hexagonal BN, silicon-for-boron substitution adjacent to a silicon-for-boron substitution (SiB–SiB), at the measured lattice, charge +1, spin 1/2, about C1 symmetry, nucleus: B with 3 N at 1.43 to 1.46 Å, 2.63 Å from the atom with the most spin | HSE06 hybrid DFT | e²qQ/h for ¹¹B 3.68 MHz | EFG asymmetry parameter η 0.06 | local spin population from Voronoi analysis 0.005 electrons | p contribution to the site's PAW-sphere spin magnetisation 0.002 electrons